La1 Mg2 Si2 (space group No. 123) was studied in r2SCAN, where its a equals 4.319 angstrom and its c equals 5.821 angstrom. Within r2SCAN, Br substituting for Se in chalcopyrite AgGaSe2 (space group I-42d) (1 in 16) is found to have an a of 6.026 angstrom, a c of 11.19 angstrom, a ⟨d⟩ from the doped site to its 4 NNs of 2.793 angstrom and an atomic volume change ΔΩ/Ω$_{0}$ of 2.107 %. Within r2SCAN, tellurium-site silicon (Si$_{Te}$) in Te1 Zn1 (1 in every 16 substituted) is found to have an a of 6.079 angstrom, a ⟨d⟩ from the doped site to its 4 NNs of 2.397 angstrom and an atomic volume change ΔΩ/Ω$_{0}$ of -1.705 %. Gallium-site germanium (Ge$_{Ga}$) in Fe1 Ga1 Mn1 Mo1 (space group No. 216) (1 in every 8 substituted) was studied in r2SCAN, where its a equals 5.814 angstrom, its ⟨d⟩ from the doped site to its 8 NNs equals 2.507 angstrom and its atomic volume change ΔΩ/Ω$_{0}$ equals -0.102 %. Bi1 Te1 Y2 (space group No. 166) was studied in r2SCAN, where its a equals 4.426 angstrom and its c equals 21.57 angstrom. Cl substituting for Se (site 4 of 4) in HfZr2TaSe8 (space group C2/m) (1 in 16) was studied in r2SCAN+D3(BJ), where its a equals 25.63 angstrom, its cell length b equals 3.671 angstrom, its c equals 6.375 angstrom, its ⟨d⟩ from the doped site to its 3 NNs equals 2.667 angstrom and its atomic volume change ΔΩ/Ω$_{0}$ equals -0.779 %. Fluorine-site chlorine (Cl$_{F}$) (next to 1 Sc) in Ag2 Co1 F7 Sc1 (space group No. 74) (1 in every 28 substituted) was studied in r2SCAN (remark: not the ground state), where its a equals 7.464 angstrom, its cell length b equals 10.55 angstrom and its c equals 7.898 angstrom. Within r2SCAN, O substituting for N (site 5 of 5) in Ga7AlN5P3 (space group P3m1) (1 in 15) is found to have an a of 3.438 angstrom, a c of 22.50 angstrom, a ⟨d⟩ from the doped site to its 4 NNs of 2.108 angstrom and an atomic volume change ΔΩ/Ω$_{0}$ of 0.980 %. Within r2SCAN, Ni3 Pt1 (space group No. 166) is found to have an a of 5.122 angstrom, a c of 6.283 angstrom, a density ρ of 12.95 g/cm³, an average nearest-neighbor distance of 2.561 angstrom and a mean separation ⟨d⟩ between platinum and its 12 closest neighbors of 2.562 angstrom. chalcopyrite ZnSnAs2 (space group I-42d) was studied in r2SCAN, where its a equals 5.873 angstrom and its c equals 11.74 angstrom. In the lab, it shows a = 5.851, c = 11.704 Å (chalcopyrite, 298 K). Al1 Y8 (space group No. 139) was studied in r2SCAN, where its a equals 10.78 angstrom, its c equals 4.782 angstrom, its density ρ equals 4.412 g/cm³, its average nearest-neighbor distance equals 3.429 angstrom and its shortest interatomic distance equals 3.383 angstrom. Within r2SCAN, Pd3 Te4 (space group No. 12) is found to have an a of 13.21 angstrom, a cell length b of 4.180 angstrom and a c of 7.009 angstrom. O substituting for N in Sr4CaB3N6 (space group Im-3m) (1 in 12) was studied in r2SCAN, where its a equals 7.572 angstrom, its d$_{avg}$ (doped site to nearest atom) equals 1.502 angstrom and its atomic volume change ΔΩ/Ω$_{0}$ equals -1.671 %. Within HSE06, I6 K1 Mn1 Sb1 (space group No. 149) is found to have an a of 7.669 angstrom, a c of 7.847 angstrom, a density ρ of 4.060 g/cm³, an average nearest-neighbor distance of 3.008 angstrom and a shortest interatomic distance of 2.923 angstrom. In substituting for Sn in La2Pt3Sn (space group P63/mmc) (1 in 6) was studied in r2SCAN, where its a equals 4.546 angstrom, its c equals 16.28 angstrom, its ⟨d⟩ from the doped site to its 3 NNs equals 2.620 angstrom and its atomic volume change ΔΩ/Ω$_{0}$ equals -0.084 %. Within r2SCAN, Cu2 K3 Na1 P2 (space group No. 6) is found to have an a of 5.958 angstrom, a cell length b of 5.511 angstrom and a c of 6.195 angstrom. Within r2SCAN, Ga5 N3 P2 (space group No. 160) is found to have an a of 3.446 angstrom and a c of 42.70 angstrom. As3 Ga4 N1 (space group No. 6) was studied in r2SCAN, where its a equals 6.228 angstrom, its cell length b equals 3.796 angstrom and its c equals 6.593 angstrom. As3 Ga1 In2 (space group No. 119) was studied in r2SCAN, where its a equals 4.211 angstrom and its c equals 17.94 angstrom. Zinc-site aluminum (Al$_{Zn}$) (site 4 of 7) in ordered Cd$_{0.125}$Zn$_{0.875}$S (space group No. 6) (1 in every 14 substituted) was studied in r2SCAN, where its a equals 6.715 angstrom, its cell length b equals 3.855 angstrom, its c equals 12.63 angstrom, its ⟨d⟩ from the doped site to its 4 NNs equals 2.296 angstrom and its atomic volume change ΔΩ/Ω$_{0}$ equals 0.880 %. Platinum-site silicon (Si$_{Pt}$) (site 3 of 3) in Pt1 S1 (space group No. 84) (1 in every 16 substituted) was studied in r2SCAN, where its a equals 6.468 angstrom, its c equals 6.619 angstrom, its ⟨d⟩ from the doped site to its 4 NNs equals 2.451 angstrom and its atomic volume change ΔΩ/Ω$_{0}$ equals 0.605 %. Within PBEsol, gallium-site tin (Sn$_{Ga}$) (14-fold site) in Co4 Cr1 Ga3 (space group No. 123) (16.7% Sn doping) is found to have an a of 2.870 angstrom, a c of 11.47 angstrom, a ⟨d⟩ from the doped site to its 14 NNs of 2.707 angstrom and an atomic volume change ΔΩ/Ω$_{0}$ of 3.709 %. Within r2SCAN, zirconium-site scandium (Sc$_{Zr}$) in Cu2 Sn1 Zr1 (space group No. 194) (1 in every 8 substituted) is found to have an a of 4.295 angstrom, a c of 8.423 angstrom, a ⟨d⟩ from the doped site to its 14 NNs of 3.005 angstrom and an atomic volume change ΔΩ/Ω$_{0}$ of -0.089 %. Within r2SCAN, niobium-site iridium (Ir$_{Nb}$) in K1 Nb1 O3 (space group No. 38) (1 in every 6 substituted) is found to have an a of 3.978 angstrom, a cell length b of 5.648 angstrom, a c of 5.647 angstrom, a ⟨d⟩ from the doped site to its 6 NNs of 1.977 angstrom and an atomic volume change ΔΩ/Ω$_{0}$ of -2.512 %.